1. Co3 Ni1 Si2 (Pm, #6): DFT (r2SCAN) formation energy per atom -0.40 eV per atom
2. B2 N1 P1 (Cm, #8): DFT (LDA) (remark: doubtful: it includes the strain energy of another functional's geometry) ΔE_mix vs. P63mc BN and P63mc BP 396.8 meV per atom
3. Ge1 N8 Si5 (I-4, #82), neutral N monovacancy (next to 1 Ge and 2 Si), 28-atom supercell, elemental reference states: DFT (LDA) energy of formation 4.68 eV
4. C1 Si5 (I-4m2, #119): DFT-PBE (remark: doubtful: it includes the strain energy of another functional's geometry) formation energy per atom 0.24 eV per atom
5. HfSnSi2O8 (I-4m2), In substituting for Si (site 1 of 2), 12.5% In: DFT (r2SCAN) M_tot per cell 0.998 μ_B, maximum spin magnetic moment on a single atom 0.098 μ_B
6. Ba1 Ga3 Na1 P4 (P-43m, #215): PET-MAD-S 1.6 (machine-learned potential) mean atomic volume 26.0 Å3/atom
7. Mo1 O6 W1 (Pmc21, #26), freestanding sheet, 1-layer slab: HSE06@PBE calculated minimum vertical band gap 3.780 eV
8. MgZnO2 (P3m1), neutral H interstitial, 36-atom cell: DFT-PBE maximum atomic displacement in the host lattice 0.766 Å
9. Mo1 Ta2 W2 (Fmm2, #42): EAM (force field) compression modulus 250 GPa
10. As2 Ni4 Zr1 (P42/mnm, #136), (001) face, thickness t = 7.4 Å: DFT-PBEsol D(E) averaged from about 0.2 eV below to about 0.2 eV above EF 0.819 states/eV per atom
11. Bi1 Li2 Nb1 O6 (R-3, #148), (11-20) face, thickness t = 5.1 Å: DFT (LDA) surface energy 1.12 J/m2
12. As5 Ga4 In2 N1 (Cm, #8): DFT-PBE mean separation ⟨d⟩ between nitrogen and its 4 closest neighbors 2.143 Å, mean separation ⟨d⟩ between arsenic and its 4 closest neighbors 2.552 Å
13. Cl12 Cs1 Pt2 Rb3 (P-4m2, #115): DFT-PBE compression modulus 10 GPa
14. Mn3 Sn1, (0001)-oriented slab, ≈8 Å thick, Mn → Ti substitution at the outermost Mn sites: DFT (r2SCAN) magnetic moment 0.80 μ_B/atom
15. La1 O3 Y1 (P3m1, #156), (11-20) face, thickness t = 3.8 Å: BLYP ionization potential 4.30 eV
16. PtTe (R-3m), neutral Te vacancy, 28-atom cell, Pt-rich: rev-vdW-DF2 energy of formation 1.76 eV